First-principles data

| crystal | symmetry | functional | result |
|---|---|---|---|
| cubic MgPtGe | F-43m, #216 | GGA-PBE | magnetization M 0.0 μB/atom |
| tetragonal MgHg2 | I4/mmm, #139 | r²SCAN | magnetization M 0.0 μB/atom |
| PtTe | R-3m | r2SCAN+rVV10 | crystal density 11.69 g/cm³; formation energy with respect to competing phases -8 meV/atom; E_coh 4.68 eV atom⁻¹; DOS at the Fermi level 0.44 per eV per atom |
| hexagonal CsCd5Tl4 | P6mm, #183 | r²SCAN | calculated band-gap energy 0.0 eV |